Simulation summary

[r2SCAN] Al₃Nb in I4/mmm, tetragonal, exchange of a host Al atom with a neighboring Al vacancy, Al(2b) → Al(4d) jump, d = 2.88 Å, fractional displacement (-0.5, 0, -0.25), D0_22 structure (remark: not checked against measurements): energy barrier = 0.87 eV, energy barrier of the reverse jump = 1.32 eV
[r2SCAN + Boltzmann transport with a constant mean free path] Zr₅ZnSn₃ in P6₃/mcm, hexagonal, at the r2SCAN equilibrium geometry (remark: this method missed its lab check; so anisotropic that a polycrystal's value can lie far from the mean): ordinary weak-field Hall coefficient at 295 K (negative if electron-like) (field along a) = -2.36 ×10⁻¹⁰ m³/C, ordinary weak-field Hall coefficient at 295 K (negative if electron-like) (field along c) = 13.9 ×10⁻¹⁰ m³/C, ordinary weak-field Hall coefficient at 295 K (negative if electron-like) (averaged over directions) = 3.06 ×10⁻¹⁰ m³/C
[r2SCAN] Cu segregated to the coincidence interface between Ru(0001) and N-terminated wurtzite AlN(0001̄), minimum-energy site, areal solute density 1/0.76 nm⁻², commensurate 4:3 surface cells, θ = 30°, ε(AlN) = 0.5%, 0.5% (remark: an idealized interface, with no sites tried inside the AlN): shortest Cu-Ru distance from the solute = 2.54 Å, shortest Cu-N distance from the solute = 2.77 Å, shortest Cu-Al distance from the solute = 3.18 Å, Bader charge of the Cu solute = 0.21 e, Hirshfeld magnetic moment of the Cu solute = 0.00 μB, Voronoi volume of the Cu solute = 13.7 Å³
[RPBE//rev-vdW-DF2] elementary step CH₂C(O)CHCCHC* + * → CCHCCHCO* + CH₂* on Ir(111) (remark: not checked against measurements): reaction energy (each species adsorbed separately) = -0.04 eV
[HSE06] c-In₂O₃, Cu substitutional on In (CuIn), 6-coordinate In site, mean In–O bond length 2.18 Å, spin-only moments 3 μB (charge +1) and 2 μB (charge 0) (remark: the spin is unsure; the host itself traps this carrier about as well): transition level above valence band (+1/0) = 0.31 eV, transition level below conduction band (+1/0) = 2.29 eV
[rev-vdW-DF2] surface-bound Ta(CH₃C(CH₂)CH₃)F₄ on Al₃Ta(110) with aluminum termination: shortest bond from adsorbate Ta to surface Al = 2.95 Å, shortest bond from adsorbate Ta to surface Ta = 3.14 Å, shortest bond from adsorbate C to surface Al = 2.24 Å, shortest bond from adsorbate F to surface Al = 1.78 Å, longest Ta-C bond length within the adsorbate = 2.31 Å, longest C-C bond length within the adsorbate = 1.52 Å
[HSE06 on r2SCAN+rVV10 geometries] HfO₂ (monoclinic, P21/c), εxx = εyy = +1% referred to the polar phase's (111) plane, this phase's own lowest-energy orientation (remark: not checked against measurements): highest filled level relative to the polar Pca21 film's (aligned at the anions) = -0.18 eV, lowest empty level relative to the polar Pca21 film's (aligned at the anions) = -0.35 eV
[DD-PBE0] substitutional N at the O site in a-InGaZnO with In:Ga:Zn = 5:1:3, nearest neighbors of the original O atom: Ga (1.92 Å), Zn (2.14 Å), In (2.26 Å), In (2.28 Å) (remark: a learned potential made the glass; not checked against measurements, and a related check on crystals missed; a single hole may be bound too weakly; one site in one model): effective correlation energy U = -1.10 eV
[r2SCAN+rVV10] amorphous-phase Si₃N₄, one N2 molecule, lowest-energy interstitial site of one cell, centre 2.52 Å from the nearest pristine host atom, shortest nonbonded contact N···N 2.39 Å, static configuration (remark: a learned potential made the glass; for the intact gas, which may also react with the glass): harmonic wavenumber of the guest with the glass held still (highest mode) = 2380 cm-1, harmonic wavenumber of the guest with the glass held still (2nd highest mode) = 380 cm-1, harmonic wavenumber of the guest with the glass held still (3rd highest mode) = 310 cm-1, harmonic wavenumber of the guest with the glass held still (4th highest mode) = 250 cm-1, harmonic wavenumber of the guest with the glass held still (5th highest mode) = 220 cm-1, harmonic wavenumber of the guest with the glass held still (6th highest mode) = 150 cm-1
[transition-state theory on optB88-vdW//r2SCAN+rVV10] amorphous SiO2 with 4.1 OH per nm², reaction O-H* + HfCp(NMe2)3 → O-Hf(C5H5)(NMe2)2* + HNMe2 (HfCp(NMe2)3 = (cyclopentadienyl)tris(dimethylamido)hafnium) at a full inhibitor layer of benzotriazole (bound by benzotriazole + OH* → C6H4N3* + H2O; 2.1 per nm²), 1.45 nm² cell, gas at 10 Pa (remark: not checked against measurements; from a constrained structure, not a true saddle; one patch of a glass that a learned potential made; the slab has a lower form; the top may be a constrained point on the way into the layer; with estimated vibrations): log10 of the net rate per site in s⁻¹, ignoring competing reactions (150 °C) = 4.1, log10 of the net rate per site in s⁻¹, ignoring competing reactions (250 °C) = 3.9, log10 of the net rate per site in s⁻¹, ignoring competing reactions (350 °C) = 3.1
[r2SCAN] α-Al2O3 in R-3c, Bi on Al's site, charge 0 (remark: such values missed their lab check, which had only other elements): initial-state Al 2p binding-energy shift from the perfect crystal (one atom 3.0 Å from the defect's centre, the lower in value of 2 sorts there) = -0.03 eV, initial-state Al 2p binding-energy shift from the perfect crystal (mean over 3 atoms 3.0 Å from the defect's centre, the higher in value of 2 sorts there) = 0.04 eV
[scalar-relativistic r2SCAN] two-atom system of uncharged Sr and Au in free space, lowest potential curve found, separated-atom asymptote set to zero (remark: not checked against measurements): interaction energy (0.35 Å apart) = 10175.8 eV, interaction energy (0.4 Å apart) = 7015.0 eV, interaction energy (0.45 Å apart) = 4929.8 eV, interaction energy (0.5 Å apart) = 3499.0 eV, interaction energy (0.6 Å apart) = 1884.4 eV, interaction energy (0.7 Å apart) = 1097.3 eV
[r2SCAN on HSE06 geometries] 4H-SiC in P63mc, interstitial Ti, 4H polytype, charge +1, spin 3/2, about C3v symmetry, nucleus: C with 4 Si at 1.88 to 1.89 Å, 5.0 Å from the atom with the most spin, mean of 3 alike: net spin on the atom (in its Voronoi cell) = 0.009 electrons
[r2SCAN] Σ43 (335)[1-10] symmetric tilt grain boundary in fluorite NiSi2 (remark: not checked against measurements): work of separation = 1.76 J/m²
[RPBE//rev-vdW-DF2] dissociation of adsorbed Al(C₂H₅) into Al* and C₂H₅* on Al/Sc-terminated Al₃Sc(111) (remark: this method puts whole depositions too far uphill): reaction energy (each species adsorbed separately) = 0.58 eV
[HSE06 (relaxed in HSE06)] H_i defect in amorphous Ga-Zn oxide, cation ratio Ga:Zn = 5:1, simulation cell of 174 atoms, sample ID 6 (remark: a learned potential made the glass; the activation energy is too high, to judge by measurements): long-range migration barrier from the deepest site (charge +1) = 1.94 eV